Computed values

1. cubic indium phosphide (F-43m, #216), Sn_In at the In core of the 30° Shockley partial dislocation, Burgers vector 1/6⟨112⟩, line along ⟨110⟩, glide plane (111), core structure: glide set, with its core atoms paired along the line, one defect per 16.7 Å of line: r2SCAN meta-GGA dNN(Sn) at the dislocation core, q = +1 2.53 angstrom, Löwdin atomic charge of Sn at the dislocation core (defect charge state +1) 0.39 e, distance of the lowest-energy site from the dislocation core centre, charge state +1 0.8 angstrom, ΔV/V (Voronoi) of its most favorable site in the clean core (q = +1) 4.2 %
2. β-Ga2O3 (C2/m), interstitial C, charge +1, spin 1/2, about C1 symmetry, nucleus: Ga with 6 O at 1.92 to 2.14 Å, 4.58 Å from the atom with the most spin: PBEsol on HSE06 geometries (remark: this charge is never the stable one) e²qQ/h for ⁶⁹Ga 12.7 MHz, site spin magnetisation (Voronoi-cell integration) 0.006 electrons
3. Al(CH3)2Cl(ad) → Al(CH3)2(ad) + Cl(ad) on Al/Ni-terminated NiAl(110) precovered with CH3 at 7.5 × 10¹⁴ cm⁻², supercell area of 0.94 nm²: harmonic transition-state theory on RPBE//rev-vdW-DF2 (remark: the layer rearranges into a higher form than its reference, and a lower one may exist; an adsorbed state may be short-lived; the layer has a lower arrangement that the search missed; the barrier may be far too high, as the path may not begin at the reactant's lowest pose) log10 of the reverse rate coefficient in s⁻¹ per surface site at 300 °C, for unit coverages of the reacting species 2.9
4. INT2 for Si–O bond cleavage in Si(OH)F2-OSi(OH)3 (SiO2 cluster model) by aqueous H2F3⁻, 3 further explicit waters, etchant at 1 mol/L, associative path; at this point: adduct: ωB97M-V/SMD//B3LYP-D4 Wiberg bond order (WBO) of the silicon–oxygen bond to the leaving group 0.71, central Si atomic charge (IAO) 2.04 e, leaving-oxygen IAO charge -1.03 e
5. an N vacancy with added H near the interface of Si3N4 on the polar faces of GaN, 1.2 Å into the amorphous Si3N4 from interface 1, the Ga face, (0001), of GaN against Si3N4: HISS (remark: one site in one model; a metastable level in HSE06; the passivant doesn't stay bonded at the defect; the same calculation in HSE06 missed its lab check) thermodynamic charge-state transition energy (+2/+1) from the valence band top of GaN 2.64 eV
6. a-InZnO (In:Zn = 1:3), In atom (bonded to 5 O; 2.69 Å from the defect) (the higher in coupling of 2 such) at interstitial H (charge +1; as a hydroxyl; nearest metals Zn at 2.4 Å, Zn at 2.5 Å, In at 2.6 Å, In at 2.7 Å and In at 2.7 Å): HSE06 on r2SCAN geometries (remark: such values missed their lab check, which had only other elements; a learned potential made the glass) C_Q(¹¹⁵In) 194 MHz
7. HCO on Mo(321) precovered with 1.2 ethylbenzene molecules per nm², 1.67 nm² cell, PhEt: ethylbenzene: RPBE//rev-vdW-DF2 (remark: the same calculation in rev-vdW-DF2 missed its lab check on clean surfaces; the clean surface's cell may differ in width) ΔΔE_ads vs. clean surface (positive = weaker binding) 0.00 eV
8. OH-terminated α-quartz SiO2(0001) with 9.7 OH nm⁻² as geminal silanols, surface O atom (bonded to 2 Si, and to C of the adsorbate; 1.4 Å below the adsorbate-free surface's top heavy atom) beside intact adsorbed CH2, surface coverage 0.70 nm⁻²: HSE06 ΔSCF on r2SCAN+rVV10 geometries (remark: its lab check passed, but had no case like this; at best metastable, as a reacted form is lower) binding energy Eb of the oxygen 1s level with respect to the vacuum level of the surface without adsorbates (calibrated to one measured line) 540.13 eV, O 1s core-level shift with respect to the substrate line 2.15 eV
9. zinc-blende SiC (3C, F-43m) with 3.12% S substitution on the Si sublattice (1.5×10²¹ dopants/cm³), regular array of uncharged dopant atoms, r2SCAN-optimized cell of the undoped host, site point group 3m, spin-orbit effects omitted: HSE06 on r2SCAN geometries (remark: not checked against measurements) computed average energy of the dopant-induced band in the gap above Ev 1.41 eV, computed lower edge of the in-gap impurity band relative to the VBM 1.06 eV, computed upper edge of the in-gap impurity band relative to the VBM 1.51 eV, fractional occupation of the impurity band in the band gap 100 %, S-projected weight of the in-gap impurity band 24 %, percentage of the dopant-induced band in the gap residing on the atoms next to sulfur 38 %
10. monoclinic HfO2 (P21/c), Si on Hf's site next to W on Hf's site, charge 0, C1 symmetry: HSE06 at r2SCAN's lattice interatomic distance d_Si–O from the defect Si, averaged over 3 adjacent O atoms 1.663 angstrom
11. cubic hafnium nitride (Fm-3m, #225), vacancy-assisted Cd migration, at a Hf lattice site with a paired Hf vacancy, rich limits bounded by the pure elements or by spontaneously forming vacancies, no competing compounds included: PBEsol on r2SCAN geometries (remark: the same calculation in r2SCAN missed its lab check; diffusion in real samples may be far faster) Ea for diffusion, equilibrium cv, Hf-rich 6.23 eV, Ea for diffusion, equilibrium cv, N-rich 4.33 eV
12. 3C-silicon carbide, B_Si-C_Si, 3C polytype, charge 0, Cs symmetry, local vibrational mode: the highest of 6, mostly of atoms other than the defect's C and B, in a phonon gap: r2SCAN meta-GGA (remark: its lab check passed, but had no case like this) harmonic wavenumber 715 cm-1
13. Ir(CH2CH)(C2H4)(acac)* → Ir(CH2CH)(C2H4)* + acac* on Ir(100), acac: acetylacetonate: r2SCAN+rVV10//rev-vdW-DF2 (remark: this method puts whole depositions too far uphill) energy of reaction with all species adsorbed separately -0.35 eV
14. A-lanthanum oxide, Cr_La defect, charge -2, spin 5/2, about C1 symmetry, nucleus: Cr with 2 O at 2.03 Å, part of the defect and with the most spin: PBEsol on HSE06 geometries (remark: not checked against measurements; this charge is never the stable one; the ground state is unsure) chromium-53 nuclear quadrupole coupling constant (NQCC) 28.8 MHz
15. cubic yttrium oxide (Ia-3, #206), vanadium atom occupying an Y lattice site, on Y bonded to 6 O at 2.28 Å on average, magnetization 1 μB per cell at charge +1 and 2 μB per cell at charge 0: r2SCAN + one-dimensional multiphonon theory with HSE06 coupling (remark: a real capture probably passes through an excited state; from an extrapolated curve; other routes probably dominate; depends on where the coupling is taken; such values missed their lab check badly, and real capture can be far faster) σn(T = 300 K) for direct multiphonon capture of an electron at a defect of charge +1 1.6e-16 cm²
16. monoanion [Te(C4H3O6)(OH)4]⁻ in water solution, octahedral, singlet, ligand bound by 2 alcohol O, protonated at carboxyl O; ligand, in any protonation state: L-tartrate: B3LYP-D4/C-PCM with no outer waters shortest bond length from Te to the ligand's alcohol O 2.009 Å, longest bond length from Te to the ligand's alcohol O 2.014 Å, d_min(Te–OH) 1.940 angstrom, length of the longest tellurium–hydroxide bond 2.004 angstrom
17. the reaction Rh(C2H4)2(acac)* → Rh(C2H4)(acac)* + C2H4* on Rh(111) precovered with 10.2 H per nm², 1.57 nm² cell, acac: acetylacetonate: harmonic transition-state theory on optB88-vdW//rev-vdW-DF2 (remark: the same calculation in rev-vdW-DF2 missed its lab check on clean surfaces' barriers; DFT didn't follow the whole path; may be too fast, as any rise to the separated fragments isn't counted) decadic logarithm of the forward rate coefficient in s⁻¹ at 200 °C 9.2, decadic logarithm of the forward rate coefficient in s⁻¹ at 300 °C 10.1, decadic logarithm of the forward rate coefficient in s⁻¹ at 400 °C 10.7, decadic logarithm of the reactive sticking coefficient at 300 °C in the absence of blocking by the layer 0.0
18. cubic ScAl intermetallic (Pm-3m, #221), Fe_Al defect: optB86b-vdW on r2SCAN geometries (remark: not checked against measurements) defect formation energy of dissolved Fe, chemical potentials fixed by bulk Fe and bulk Al 0.48 eV
19. a-GaZnO (Ga:Zn = 5:1), O atom (bonded to 3 Ga; 3.14 Å from the defect) at interstitial H (charge -1; as a hydroxyl; nearest metals Ga at 2.3 Å, Ga at 2.6 Å, Ga at 2.7 Å, Zn at 3.0 Å and Ga at 3.2 Å): r2SCAN meta-GGA (remark: such values missed their lab check; a learned potential made the glass; metals trap two of the electrons; includes a lasting rearrangement of the glass) oxygen-17 quadrupolar coupling C_Q 5.44 MHz, asymmetry parameter of the nuclear quadrupole interaction 0.24
20. Ni(PF3) adsorbed on Al-terminated Ni2Al3(10-11): rev-vdW-DF2 (remark: this method missed its lab check) formation energy w.r.t. Ni(s) + HF(g) + PH3(g) + H2(g) -3.11 eV
21. isolated zinc adatom on the clean (0001) face of alpha-phase Al2O3: r2SCAN+rVV10 (remark: this method missed its lab check on metal adatoms) Eb of the adatom relative to the free atom (negative = bound) -0.383 eV
22. hydroxylated monoclinic ZrO2(-111), with 4.5 bridging OH per nm², reaction O-H* + Zr(OMe)4 → O-Zr(OMe)3* + MeOH (first ligand exchange), 1.33 nm² cell: r2SCAN+rVV10 highest occupied orbital energy E_HOMO of the unreacted slab (vacuum level at zero) -6.53 eV, E_LUMO of the slab vs. vacuum (before the step) -2.10 eV, surface-normal dipole of the simulation cell at the TS minus that of the surface before reaction (positive outwards) 0.43 e Å
23. first-order saddle point on the gas-phase protolysis pathway from NbF4I + HI to NbF3I2 + HF, S = 0 pathway: ωB97X-D3(BJ) H···F separation in the nascent bond 1.25 angstrom, Mayer bond index for the forming H-F bond 0.33
24. CF2 on Ge(110) terminated by one H atom per surface Ge atom, intact molecule, surface coverage 0.74 nm^-2: r2SCAN+rVV10 (remark: at best metastable, as a reacted form is lower in r2SCAN+rVV10) shortest C-H bond length between adsorbate and surface 1.23 angstrom, largest Δr(C–F) upon adsorption 0.031 angstrom
25. clean (111) surface of copper, band of the Mo-O stretch of O bonded to Mo (one mode per cell) at the reacting site after the step MoOCl4 → MoOCl3* + Cl*, 0.9 nm² surface cell: rev-vdW-DF2 (remark: not checked against measurements; the product may have lower forms) absolute IR intensity A per cell (E-field perpendicular to the surface) 22 km/mol
26. a-InZnO (In:Zn = 1:1), O atom (bonded to 3 In and 1 Zn; 2.45 Å from the defect) at interstitial H (charge -1; as H on metal; nearest metals Zn at 1.6 Å, Zn at 1.7 Å, In at 3.3 Å, Zn at 3.5 Å and In at 3.6 Å): r2SCAN meta-GGA (remark: such values missed their lab check; a learned potential made the glass; usually not the lowest form at this charge) oxygen-17 quadrupolar coupling C_Q 1.39 MHz, asymmetry parameter of the nuclear quadrupole interaction 0.29
27. YAG garnet, Er_Al defect, Wyckoff 16a site with 6 O neighbours, mean distance 1.92 Å, chemical potentials set to the elemental phases: r2SCAN with HSE06 band edges (remark: not converged with the cell's size; the guest's 4f shell is frozen; not checked against measurements) defect formation enthalpy with the Fermi energy at midgap -0.11 eV, equilibrium charge state for a mid-gap Fermi level 0.00 e
28. hexagonal wurtzite GaN having Ca on 18.8% of its cation sites and compensating vacancies on 6.25% of its N sites, no applied stress, one SQS realization with cell contents Ga39Ca9N45: r2SCAN+rVV10 average Born dynamical charge of Ga transverse to the c axis 2.59 e, mean Born effective charge of gallium parallel to the c axis 2.63 e, average Born dynamical charge of Ca transverse to the c axis 2.22 e, mean Born effective charge of calcium parallel to the c axis 2.42 e, average Born dynamical charge of N transverse to the c axis -2.69 e, mean Born effective charge of nitrogen parallel to the c axis -2.76 e
29. reaction of W(CH3O)2F4 with CH3OH to form W(CH3O)3F3 and HF in the gas phase: PW6B95-D3(BJ)//ωB97X-D3(BJ) (remark: the same calculation in ωB97M-V missed its lab check on transition metals' reaction enthalpies) ΔH_rxn at 298 K 3.6 kJ mol⁻¹
30. a-GaZnO (Ga:Zn = 1:2), O atom (bonded to 1 Ga and 3 Zn at 1.88 to 2.17 Å), pristine structure from quench run 3: r2SCAN with semicore states (remark: such values missed their lab check; a learned potential made the glass) oxygen-17 quadrupolar coupling C_Q 4.88 MHz
31. PH3 adsorbed on GaN(10-10), with one F on each top Ga and one H on each top N, coverage 1.01 per nm², intact: r2SCAN+rVV10 surface preparation energy (distortion to the adsorption geometry) 0.02 eV, adsorbate distortion energy 0.01 eV, adsorbate-surface interaction energy relative to the deformed fragments -0.47 eV, E_ads,nl (nonlocal dispersion part of the adsorption energy) -0.15 eV, ΔE_ZPE on adsorption 0.04 eV, highest harmonic ν̃ of the adsorbate 2445 cm-1
32. cubic ZnS (F-43m) containing 4.0×10²⁰ cm⁻³ substitutional Cl on S sites (1.56% site fraction), neutral dopants in a periodic supercell, undoped r2SCAN lattice parameters, without SOC: LAK on r2SCAN geometries (remark: the same calculation in HSE06 missed its lab check) ΔEBM (pristine host, rigid-band model, equal electron density) 0.742 eV, optical mass m_opt of the unperturbed host bands filled to the same electron concentration 0.375 m_0, bare plasma energy for the same number of electrons in the rigid bands of the undoped host 1.21 eV